Crystal, Space group, Case, Functional, Remark, "Photon energy of vertical emission on electron capture at charge 0, if radiative [eV]", Vertical photoionisation energy for electron release from charge state -1 [eV]
monoclinic HfO2, P21/c, "Cu on Hf's site, net spin 1 μB at charge 0 and 2 μB at charge -1, in a metastable form at charge -1", HSE06 hybrid DFT, the same atoms are lower as another defect; such energies were too low in their lab check, 3.32, 5.56